First-principles data

wurtzite GaN (P63mc), Ge on Ga's site next to Mn on Ga's site, charge 0, spin 5/2, about C1 symmetry, nucleus: Ge with 4 N at 1.83 to 1.89 Å, part of the defect, 3.21 Å from the atom with the most spin by DFT-HSE06 (remark: the isotropic part lacks core polarization) → smallest-magnitude principal value of the ⁷³Ge hyperfine tensor -1.62 MHz, ⁷³Ge hyperfine principal value A2 (ordered by magnitude) -1.73 MHz, ⁷³Ge principal hyperfine coupling constant (largest in magnitude) -1.91 MHz
alpha-quartz GeO2 (P3_121, trigonal), Y-on-Ge substitution paired with the H interstitial (Y_Ge–H_i), charge +1, spin 1/2, about C1 symmetry, nucleus: Ge with 4 O at 1.72 to 1.79 Å, 1.79 Å from the atom with the most spin by DFT-HSE06 (remark: a lower, rearranged state exists; the isotropic part lacks core polarization) → smallest-magnitude principal value of the ⁷³Ge hyperfine tensor 24.0 MHz, ⁷³Ge hyperfine principal value A2 (ordered by magnitude) 24.5 MHz, ⁷³Ge principal hyperfine coupling constant (largest in magnitude) 25.6 MHz
diamond-cubic Ge, substitutional Au dopant (Au_Ge), at the measured lattice, charge 0, spin 1/2, about Cs symmetry, nucleus: Ge with 4 Ge at 2.44 to 2.45 Å, 4.0 Å from the atom with the most spin, mean of 2 alike by DFT-HSE06 (remark: sensitive to the k-mesh; the isotropic part lacks core polarization) → smallest-magnitude principal value of the ⁷³Ge hyperfine tensor -3.51 MHz, ⁷³Ge hyperfine principal value A2 (ordered by magnitude) -3.57 MHz, ⁷³Ge principal hyperfine coupling constant (largest in magnitude) -6.74 MHz
wurtzite AlN (P63mc), Ge on Al's site next to interstitial H, charge +1, spin 1/2, about Cs symmetry, nucleus: Ge with 4 N at 1.87 Å, part of the defect, 2.52 Å from the atom with the most spin by DFT-HSE06 (remark: this charge is never the stable one; the isotropic part lacks core polarization) → smallest-magnitude principal value of the ⁷³Ge hyperfine tensor -2.85 MHz, ⁷³Ge hyperfine principal value A2 (ordered by magnitude) -3.11 MHz, ⁷³Ge principal hyperfine coupling constant (largest in magnitude) -3.78 MHz